Task: estimate the r2SCAN+rVV10 result for Ba5As3O (space group I4/mcm).
Answer: net moment 0.0 μB/atom

Q: What does DFT-r2SCAN give for PaVSiO7 (space group P2_13)?
A: The net moment is 0.0 μB/atom.